DFT results

Formula	System	Theory	Remark	Local magnetic moment on the Co atom in charge state +4, within its PAW sphere [Bohr magnetons]	Local magnetic moment on the Co atom in charge state +2, within its PAW sphere [Bohr magnetons]	Local magnetic moment on the Co atom in charge state +1, within its PAW sphere [Bohr magnetons]	Local magnetic moment on the Co atom in charge state -2, within its PAW sphere [Bohr magnetons]
bixbyite yttrium sesquioxide	cobalt interstitial defect (Coᵢ)	DFT (r2SCAN)	a lower state may be missing	1.01	2.50	1.90	-0.09